Simulation summary

compound, system, functional, remark, (+2/0) charge transition level above the VBM of ZnO [eV]
an O vacancy near the interface of amorphous Al2O3 on ZnO(11-20), "2.4 Å into the ZnO from interface 2, at a site bonded to 4 Zn", HISS, one site in one model; not converged with the cell's size; the same calculation in HSE06 missed its lab check, 2.61